## ordered Zr0.5Ti0.5F3 (R-3m, No. 166)
r2SCAN+U results
theoretical density: 2.98 g/cc

## C9H12O3 (P-1)
r2SCAN + SOC results
r2SCAN band gap with spin-orbit coupling: 3.86 eV

## Sc4Ni2PdAu (R-3m, No. 166)
r2SCAN results
Sc 3d projected DOS at the Fermi level (states/eV per Sc atom): 0.59
Ni 3d projected DOS at the Fermi level (states/eV per Ni atom): 0.43
Pd 4d projected DOS at the Fermi level (states/eV per Pd atom): 0.18
Au 5d projected DOS at the Fermi level (states/eV per Au atom): 0.090

## C9H8Br2O3 (P21)
r2SCAN+rVV10 results
calculated direct gap Eg^dir: 2.41 eV

## barite-type CaSO4 (Pnma)
HSE06 results
calculated electronic band gap: 8.1 eV

## Sc2Ta3C4 (C2/m)
r2SCAN results
mean atomic volume: 13 Å^3/atom

## Na2TlLaBr6 (R3, No. 146)
r2SCAN+rVV10 shifted to the HSE06 gap results
E_onset (direct absorption, α = 1/μm): 4.97 eV
calculated offset of the absorption onset above the band gap: 0.13 eV
E_onset (direct absorption, α = 10/μm): 5.57 eV
coefficient of direct absorption for 589 nm light: 0.00 per μm
ideal solar cell efficiency for a 0.5 μm thick absorber with direct absorption only: 0.0 %

## Mg2VF6 (P4_2/mnm, No. 136)
r2SCAN+U results
band-gap shift per unit pressure: 17.3 meV/GPa
calculated volumetric deformation potential of the energy gap: -1.82 eV
calculated derivative of the smallest direct gap with respect to ln V: -1.82 eV
log-log slope of magnetic moment versus volume: 0.01
bulk modulus (K): 105 GPa

## RbLi2(OH)3 (P2_1/m, No. 11)
r2SCAN results
formation enthalpy: -1.6 eV/atom

## Ca5Ta4O15 (P-3c1, No. 165)
r2SCAN results
effective mass of holes in the a–b plane: 4.7 m₀
mh* along c: 5.5 m₀

## Ag3CuF6 (P21/c)
r2SCAN + SOC results
orbital magnetic moment of copper with spins along the b axis: 0.052 Bohr magnetons
orbital contribution to the Cu magnetic moment with spins oriented along [1 0 0.93]: 0.055 Bohr magnetons

## Mg3FeSi2O8 (P2_1/c, No. 14)
r2SCAN+U results
principal component of the electric field gradient at the iron site: 18.5 ×10²¹ V/m²
Fe-site field-gradient asymmetry parameter: 0.23
principal component of the electric field gradient at the silicon site: 1.51 ×10²¹ V/m²
Si-site field-gradient asymmetry parameter: 0.99